Calculated properties

[DFT (r2SCAN)] Sr2SbAs5 (space group Cm): formation energy = -0.67 eV/atom
[AM05] Sc2MgZn (space group P4/mmm): formation energy = -0.20 eV/atom
[DFT (LDA)] CdZn3SeTe2S (space group Pm): formation energy = -0.52 eV/atom
[PET-MAD-S 1.6+D3(BJ) (machine-learned potential)] Hf4N4AtBr3 (space group Fmm2): formation energy = -1.93 eV/atom
[DFT (r2SCAN)] Ge5SSe3Te (space group R3m): formation energy = -0.13 eV/atom
[r2SCAN+D3(BJ)-ATM] TiPt2S2Se4 (space group P3m1): formation energy = -0.78 eV/atom
[optB88-vdW] Ga3AlAs2Sb2 (space group P3m1) (remark: doubtful: it includes the strain energy of another functional's geometry): formation energy = -0.24 eV/atom
[DFT (PBEsol)] Sr2Mg2HfScPt4 (space group C222): formation energy = -0.82 eV/atom
[DFT (r2SCAN)] Rb2CrF4 (space group I4/mmm): formation energy = -2.88 eV/atom
[optB86b-vdW] KNO3 (space group R3m) (remark: doubtful: it relaxed to a cell whose proportions differ from the given one's by over 8%): formation energy = -1.16 eV/atom [experiment: KNO3 (Pnma): formation enthalpy = -494.63 kJ/mol (298.15 K)]
[MS2] CaLaNi2As2 (space group P-3m1) (remark: doubtful: it includes the strain energy of another functional's geometry): formation energy = -0.93 eV/atom
[BEEF-vdW] VW (space group Pm-3m): formation energy = -0.07 eV/atom
[MACE-MPA-0 (machine-learned potential)] Ga2Al2N3P (space group Cmm2): formation energy = -0.65 eV/atom
[DFT (PBEsol)] CGe3Si6 (space group Imm2): formation energy = 0.24 eV/atom
[r2SCAN+rVV10] LaPtNiAl (space group R3m): formation energy = -0.84 eV/atom
[BEEF-vdW] SrAu2AgGe (space group Imm2): formation energy = -0.41 eV/atom